DFT results

a-InGaZnO (In:Ga:Zn = 1:4:1), O atom (bonded to 1 In, 1 Ga and 1 Zn; 3.26 Å from the defect) at an O vacancy holding one H (charge -1; as H on metal; the missing O was bonded to 1 In, 2 Ga and 1 Zn; nearest metals Zn at 2.1 Å, In at 2.2 Å, Ga at 2.2 Å, Ga at 2.8 Å and Zn at 3.1 Å); HSE06 on r2SCAN geometries (remark: such values missed their lab check; a learned potential made the glass; it may ionize in a larger cell; metals trap two of the electrons, and in HSE06 such forms are almost never as stable as charge +1); nuclear quadrupole coupling constant C_Q of ¹⁷O 4.54 MHz
amorphous SiO2 between Mo(110) electrodes with 1.8 more O per nm², O atom (bonded to 2 Si at 1.62 Å with an angle of 126°; 3.4 Å from the defect's centre; 4.2 Å into the amorphous SiO2 from the electrode's outer plane) at interstitial F (1.7 Å into the amorphous SiO2 from the electrode's outer plane) in a stack; PBEsol ΔSCF on r2SCAN geometries (remark: atoms' shifts narrowly missed their lab check; one small model of the interface; the stack has a lower, rebuilt form; the shift's zero is unsure by a few tenths of an eV); O 1s core-level shift relative to the mean binding energy 3 to 5.5 Å from the metal in defect-free amorphous SiO2 0.06 eV; O 1s binding energy shift due to initial-state effects, taking as reference the mean line 3 to 5.5 Å from the metal in the defect-free amorphous SiO2 layer -0.34 eV; final-state relaxation contribution to the O 1s BE shift relative to the average for atoms 3 to 5.5 Å from the metal in pristine amorphous SiO2 0.40 eV
diamond cubic Si (Fd-3m), Ge on Si's site next to interstitial Si, net spin 1 μB at charge +1 and 0 μB at charge 0, in a metastable form at charge 0; HISS (remark: one charge is never the lowest (negative U); it has rearranged away from the named sites; one vibration describes it poorly; such values missed their lab check); Huang–Rhys factor S for relaxation in charge state +1 from the geometry of charge state 0 21; effective vibrational energy ħΩ of the charge +1 state along the +1/0 configuration coordinate 19 meV; Huang–Rhys factor S for relaxation in charge state 0 from the geometry of charge state +1 19; effective vibrational energy ħΩ of the charge 0 state along the +1/0 configuration coordinate 13 meV; emission linewidth at 0 K for electron capture by the +1 charge state 0.11 eV
near-interface Si dangling bond with three Si back-bonds at HfSiO4/Si(001), 0.6 Å into the Si from interface 1, the upper (001) face of Si against HfSiO4, total charge +1, reaction: Si-H + H in a bond of the channel → bare Si + H2; r2SCAN meta-GGA (remark: one path at one site in one model; the H2 is bound to the site; the same calculation in HSE06 missed its lab check); Ea,rev 0.44 eV
amorphous SiO2 with one OH group to six Si (modelled as Si36O75H6), reaction Si-O + CH3OH → Si-OCH3 + H-O of one molecule with one Si-O bond, at one 1.64 Å bond picked as typical, with the attacked Si bonded to 4 O, and the leaving O to 2 Si at an angle of 132° to the bond, in the product; r2SCAN+rVV10 (remark: the glass is a bond-switching model); internuclear distance r between the attacked silicon and the leaving oxygen 2.79 Å; interatomic distance from the attacked Si center to the O of the reacting molecule 1.61 Å; distance between the O of the molecule and the transferred H 2.25 Å; r(leaving O···transferred H) 0.98 Å
supported Fe_5 cluster on bare β-phase Si3N4(0001), unreacted with the surface; rev-vdW-DF2 (remark: the same calculation in r2SCAN+rVV10 missed its lab check; an atom lies within the surface; the surface is metastable, as it has a lower form); energy of the non-flat (heaped or upright) geometry referenced to the flat-lying geometry 0.06 eV
hexagonal InN, Ar at an interstitial site; HSE06 hybrid DFT (remark: a lower state may be missing; this method missed its lab check); stable dopant charge state q (the only one) 0.00 e
the aqueous cleavage of the Zr-O bond of Zr(OH)3-OZr(OH)3 (a cluster model of ZrO2) by OH⁻, 4 further explicit waters, etchant at 1 mol/L, hydrolysis; r2SCAN-D4/SMD//B3LYP-D4 (remark: this method missed its lab check; the metal has fewer neighbors than in many solids, so may react far more easily than its film; the metal may hold too few waters; ωB97M-V's barriers on metals are below measured ones; forms with a further bridge, which can be much lower, were left out); maximum Gibbs energy rise from the reactants or any minimum to a later transition state at 25 °C 39.2 kJ mol⁻¹; per-bond log10 TST rate (rate in s⁻¹) for 1 M etchant at T = 25 °C 5.9
alpha-quartz SiO2 (P3221, no. 154), Zr on the Si site complexed with Sn on the Si site, charge +1, spin 1/2, about C1 symmetry; HSE06 hybrid DFT; combined contribution of all oxygen atoms to the net spin magnetisation 1.02 electrons; combined contribution of all silicon atoms to the net spin magnetisation 0.00 electrons; combined contribution of all tin atoms to the net spin magnetisation -0.01 electrons; combined contribution of all zirconium atoms to the net spin magnetisation -0.01 electrons
C-type Y2O3, diffusion of Y-site Zr via Y vacancies, path: the lowest for long-range travel, charge -2; DFT (PBEsol) (remark: a rival form or path lies close; not checked against measurements); migration volume ΔVm = ∂Em/∂P 5.2 Å³; lowest slope of migration energy vs. tensile biaxial strain in the (001) plane among hop orientations -232 meV/%; biaxial strain sensitivity of the activation energy for migration, (001) plane, tension positive, signed maximum over orientations 79 meV/%; min. dE_m/dε over orientations (uniaxial stress ∥ [110], tensile ε > 0) -146 meV/%; max. dE_m/dε over orientations (uniaxial stress ∥ [110], tensile ε > 0) 49 meV/%
H-covered AlN(0001)-2×2 with N adatoms, reaction Ga(C2H5)3(g) + H* → Ga(C2H5)2* + C2H6(g) (exchange with a surface group; the molecule's C atom bonds to the surface group's H atom, and the rest of the molecule stays on the surface) at a surface N adatom, 1.00 nm² cell; rev-vdW-DF2//r2SCAN+rVV10 (remark: not checked against measurements); E_ads of the unreacted molecule (negative = bound) -1.03 eV; overall reaction energy, from separated reactants to separated products -1.13 eV; E_rxn with the gaseous product still adsorbed, relative to the separated reactants -1.46 eV; energy needed to release the adsorbed product into the gas phase 0.32 eV
reaction WOF4* + Si* → WOF3* + SiF* on Si-terminated tetragonal WSi2(112) precovered with 12.9 O per nm², 1.24 nm² cell; rev-vdW-DF2 (remark: this method puts whole depositions too far uphill; the surface itself rearranges; it may split as it lands; the layer rearranges into a higher form than its reference, and a lower one may exist; may include a further rebuilding of the surface); energy of reaction with all species adsorbed separately -0.30 eV
amorphous oxide of In and Ga in the atomic ratio 1:1, O atom (neighbours Ga at 1.83 Å (which has 3 O), In at 2.10 Å (6 O), In at 2.45 Å (6 O); 2.99 Å from the defect) at an O vacancy (charge +1; the missing O was bonded to 1 In and 2 Ga; nearest metals Ga at 1.6 Å, In at 2.1 Å, Ga at 2.8 Å, In at 3.4 Å and Ga at 3.5 Å); r2SCAN meta-GGA (remark: a learned potential made the glass); Ns↑ − Ns↓ in the atom's PAW sphere 0.004 electrons; atomic p spin population (PAW sphere) 0.079 electrons
gas-phase silylation Ti(CH3)2Cp2 + Si2H6 → Ti(SiH3)(CH3)Cp2 + SiH3CH3; PW6B95-D3(BJ)//ωB97X-D3(BJ) (remark: not checked against measurements); ΔH_rxn at 298 K -62.0 kJ mol⁻¹
hydroxylated anatase TiO2(001) at a terminal OH coverage of 4.7 nm⁻², C atom (in C6H16N2Ti; bonded to 2 H, N and C; one of 2 alike) of the adsorbed product of the step O-H* + O-Ti(NEtMe)3* → (O)2Ti(NEtMe)2* + HNEtMe (earlier: Ti(NEtMe)4 binds at O-H and loses NEtMe as HNEtMe), coverage 0.78 per nm²; r2SCAN on r2SCAN+rVV10 geometries (remark: the real surface's full reconstruction is left out; the product may have lower forms); C Bader charge (ground state) 0.41 e; C Bader charge (core-hole state, incl. hole charge) -0.73 e; number of electrons gained by the adsorbate on core-hole formation from Bader analysis, which overestimates the charge transfer 0.17; CLS_max − CLS_min for C 1s over like atoms (initial state) 0.09 eV
tellurobismuthite (Bi2Te3), Si on the Bi site; HSE06 hybrid DFT (remark: spin-orbit coupling matters here, and is left out; this method missed its lab check); trap level Et − Ev (+/-) 0.39 eV; trap depth Ec − Et (+/-) 0.47 eV
Ti substituting for Al at the coincidence interface of Al3Sc(111) with Ti-terminated TiN(111), one solute atom per 0.87 nm², matched at 1:4 surface cells, rotated by 0°, TiN strained by -3.4% and -3.4%; DFT (PBEsol) (remark: the same calculation in r2SCAN missed its lab check; an idealized interface, with no sites tried inside the TiN; the conductor would break within itself first); Rice-Wang change in cleavage work per impurity atom (negative when embrittling), impurity left on the Al3Sc side of the cleaved interface 0.01 eV
hydroxyl-covered (0001) face of alpha-Al2O3 bearing 15.3 bridged OH groups per square nanometre, Al atom (in C4H10AlO; bonded to O and C, and to 3 O of the surface) of the adsorbed product of the step O-H* + AlMe2(OiPr) → O-AlMe(OiPr)* + CH4, coverage 0.73 per nm²; r2SCAN on r2SCAN+rVV10 geometries (remark: the product may have lower forms); Al Bader charge (ground state) 2.45 e; Al Bader charge (core-hole state, incl. hole charge) 2.77 e; number of electrons gained by the adsorbate on core-hole formation from Bader analysis, which overestimates the charge transfer 0.31
α-quartz GeO2, Si on the Ge site complexed with Al on the Ge site, charge -1, C1 symmetry, local vibrational mode: the 3rd highest of 11; r2SCAN meta-GGA (remark: may lie within the host's longitudinal optical band); KE(O)/KE(mode) for O at 1.64 Å from defect Si (higher ratio of 2 such atoms) 0.30; fraction of the mode's kinetic energy on an O atom 1.64 Å from the defect's Si (smaller fraction of 2 such atoms) 0.26; fractional contribution of the defect's silicon atom to the kinetic energy of the mode 0.16
initially clean (100) surface of ZrN after 4.8 N per nm² have each been replaced by 3 Cl, removal of one surface atom as ZrCl4(g), 0.84 nm² cell; rev-vdW-DF2//r2SCAN+rVV10 (remark: not checked against measurements; a rebuilt layer, which a real surface needn't reach; an upper bound); removal energy of the most easily removed site found, with surface species providing any ligands 2.08 eV
4H-SiC, Be on the Si site complexed with Be on the Si site, 4H polytype, charge -1, spin 1/2, on the hexagonal site of Si and the hexagonal site of Si, about C1 symmetry, nucleus: C with 4 Si at 1.88 to 1.93 Å, 2.96 Å from the atom with the most spin; r2SCAN on HSE06 geometries (remark: in a test radical the isotropic part was over 25% off the all-electron value); isotropic HFCC for ¹³C 16.9 MHz; dipolar ¹³C hyperfine coupling constant T (A∥ = a_iso + 2T) 7.21 MHz
N(CH3)2 on C-precovered Mo(321) (7.2 C/nm²), 1.67 nm² cell; r2SCAN+rVV10//rev-vdW-DF2 (remark: the same calculation in rev-vdW-DF2 missed its lab check on clean surfaces; the surface itself rearranges); formation energy w.r.t. CH4(g) + NH3(g) + H2(g) -0.28 eV
wurtzite GaN (P63mc), Be on Ga's site next to interstitial H, charge 0; r2SCAN meta-GGA; QTAIM charge of a single N atom 3.8 Å away from the defect centre -1.61 e
a-InGaZnO4 (6.9 OH/nm²), surface Ga atom (bonded to 4 O, and to O of the adsorbate; 1.1 Å below the adsorbate-free surface's top heavy atom) beside the adsorbed product of the step O-TiCl3* + H2O → O-TiCl2(OH)* + HCl (earlier: TiCl4 binds at O-H and loses Cl as HCl), coverage 0.86 per nm²; r2SCAN ΔSCF on r2SCAN+rVV10 geometries (remark: its lab check passed, but had no case like this; one small patch, and a learned potential made the glass; the surface is metastable, as it has a lower form; its calibration, in a metal, may not carry over; the product may have lower forms); Ga 2p3/2 binding energy (referenced to the vacuum level of the adsorbate-free surface, calibrated to one measured line) 1122.12 eV